DFT results

| formula | case | method | remark | Al 2p BE shift referenced to the aluminum-on-gallium defect with charge 0 [eV] | initial-state component of the Al 2p XPS chemical shift, referenced to aluminum substituting for gallium in the 0 charge state [eV] | final-state contribution to the Al 2p core-level shift relative to Al on the Ga site in charge state 0 [eV] |
|---|---|---|---|---|---|---|
| GaN | complex formed by a silicon dopant on a gallium site and an aluminum dopant on a gallium site, charge +1, atom: Al with 4 N at 1.88 to 1.95 Å, part of the defect | r2SCAN ΔSCF | such values missed their lab check, which had only other elements | 0.57 | 0.56 | 0.01 |